First-principles data

According to HSE, SnHf2 (I4/mmm, No. 139) ((001) plane strained biaxially by +1.5%) (remark: doubtful: the average over energy may be far from the value at the Fermi level itself, and can even change the other way) has a density of electronic states g(E) within roughly 0.2 eV on either side of the Fermi level of 0.303 states/eV per atom.
According to GGA-PBEsol, LuFeSi (I4/mmm) has a net magnetic moment μ of 0.1 μB/atom.
At the mBJ level, H4MnO2Cl2 (C2/m, No. 12) (uniaxial [001] strain of +1.5%) (remark: not the ground state; doubtful) shows a hole eff. mass (directional harmonic avg.) of 2.721 mₑ.
At the GAM level, ZrV2WN2 (I-4m2) (remark: doubtful: it includes the strain energy of another functional's geometry) shows a formation enthalpy of -0.3 eV per atom.
At the HSE level, FeSeO (P21/c, No. 14) (pressure: 20 GPa) shows a first-shell O bond distance (max.) of 2.037 angstrom and a ΔV/V0 of -9.912 %.
At the rVV10 level, C16H14IN3S2 (P1, No. 1) (pressure: 4.5 GPa) (remark: doubtful: the cell isn't fully relaxed) shows a hole eff. mass (directional harmonic avg.) of 5.393 mₑ.
At the HSE level, SnZnNa2Se4 (I-42m, No. 121) (pressure: 2 GPa) shows an atomic volume of 23 Å3/atom.
According to GGA-PBEsol, Co4SrBaO8 (P-31m, No. 162) (remark: not the ground state; doubtful) has an atomic volume of 14 Å3/atom.
At the HSE06+D3 level, C3H3ClN2O3 (P21/m) shows a theoretical min. direct gap of 4.427 eV and a hole eff. mass (directional harmonic avg.) of 3.280 mₑ.
According to r²SCAN, Ga6CoBa (P4/mmm, No. 123) (pressure: 15 GPa) has a density of electronic states g(E) within roughly 0.2 eV on either side of the Fermi level of 0.400 states/eV per atom.
According to PET-OMat-S (machine-learned potential), RuTi15 (Pm-3m, No. 221) has a polycrystalline longitudinal sound velocity of 5.342 km/s, a S-wave velocity of the polycrystalline material of 2.497 km/s and an elastic-constant Debye temperature TD of 325.5 K.
According to GGA-PBEsol, Pb6S2SeTe3 (Pmmm, No. 47) ((001) plane strained biaxially by -0.75%) has an atomic volume of 30 Å3/atom.
According to r2SCAN-L, CuAg2FeO4 (P2/m, No. 10) (+6.75% shear deformation between [010] and [001]) has a net magnetic moment μ of 0.2 μB/atom.
According to HSE, Be2Ge (Fm-3m, No. 225) has an atomic volume of 13 Å3/atom.
At the r²SCAN level, LiMgRbTe2 (I-4m2, No. 119) shows a me* of 0.23 mₑ.
Experimentally, Bi2GeO5 (orthorhombic, Cmc21) has an optical gap of 3.35 eV (powder, nanostructure, from absorption edge near 370 nm, nanosheet microflowers, UV-vis diffuse reflectance). At the HSE level, Bi2GeO5 (Cmc21) (-1% biaxial strain in the (100) plane) shows a theoretical min. direct gap of 3.950 eV.